Computed values

Calculations on wurtzite AlN with O on 6.25% of the anion sites and compensating vacancies on 2.08% of the cation sites ((0001) film at +3% biaxial strain, Al47N45O3 cell) with PBEsol (remark: the same calculation in r2SCAN+rVV10 missed its lab check) yield an electronic dielectric constant in the basal plane of 4.52 and an optical dielectric constant along the c-axis of 4.69.

With LDA, we obtain for wurtzite-type AlN with yttrium substituted on 8.33% of the cation sites (fully relaxed Al44Y4N48 supercell, one special quasi-random structure) (remark: the same calculation in r2SCAN+rVV10 missed its lab check) an electronic dielectric constant in the basal plane of 4.76 and an optical dielectric constant along the c-axis of 4.95.

Calculations on wurtzite-type GaN with lutetium substituted on 33.3% of the cation sites ((0001) film, biaxial strain ε = -3%, one quasi-random cation arrangement in a Ga32Lu16N48 cell) with r2SCAN (remark: the same calculation in r2SCAN+rVV10 missed its lab check) yield an electronic dielectric constant in the basal plane of 5.73 and an optical dielectric constant along the c-axis of 5.91.

Calculations on calcium- and silicon-codoped wurtzite GaN, with 8.33% and 8.33% of cation sites occupied, respectively (fully relaxed Ga40Ca4Si4N48 supercell, one special quasi-random structure) with r²SCAN+rVV10 (remark: this method missed its lab check) yield an electronic dielectric constant in the basal plane of 5.38 and an optical dielectric constant along the c-axis of 5.53.

Calculations on zinc- and tantalum-codoped wurtzite GaN, with 16.7% and 8.33% of cation sites occupied, respectively (fully relaxed Ga36Zn8Ta4N48 supercell, one special quasi-random structure) with PBEsol (remark: the same calculation in r2SCAN+rVV10 missed its lab check) yield an electronic dielectric constant in the basal plane of 6.36 and an optical dielectric constant along the c-axis of 6.61.

With r2SCAN, we obtain for wurtzite-type AlN with ytterbium substituted on 33.3% of the cation sites (fully relaxed Al32Yb16N48 supercell, one special quasi-random structure) (remark: the same calculation in r2SCAN+rVV10 missed its lab check) an electronic dielectric constant in the basal plane of 4.98 and an optical dielectric constant along the c-axis of 5.14.

Calculations on magnesium- and titanium-codoped wurtzite AlN, with 8.33% and 8.33% of cation sites occupied, respectively ((0001) film, biaxial strain ε = +2%, one quasi-random cation arrangement in an Al40Mg4Ti4N48 cell) with PBEsol (remark: the same calculation in r2SCAN+rVV10 missed its lab check) yield an electronic dielectric constant in the basal plane of 5.05 and an optical dielectric constant along the c-axis of 5.44.

With HSE06, we obtain for indium- and lutetium-codoped wurtzite AlN, with 4.17% and 4.17% of cation sites occupied, respectively (fully relaxed Al44In2Lu2N48 supercell, one special quasi-random structure) (remark: the same calculation in r2SCAN+rVV10 missed its lab check) an electronic dielectric constant in the basal plane of 4.31 and an optical dielectric constant along the c-axis of 4.48.